Simulation summary

Crystal, System, Functional, Remark, Principal ¹¹B hyperfine value (smallest in size) [MHz], Principal ¹¹B hyperfine value (middle in size) [MHz], Principal ¹¹B hyperfine value (largest in size) [MHz], Core-polarization part of the isotropic ¹¹B hyperfine coupling [MHz]
c-BN, "Mn-on-B substitution, charge +2, spin 1, about Td symmetry, nucleus: B with 4 N at 1.56 to 1.58 Å, 4.44 Å from the atom with the most spin, mean of 12 alike", HSE06, in a test radical the isotropic part was over 25% off the all-electron value, -0.19, -0.27, 0.66, -0.01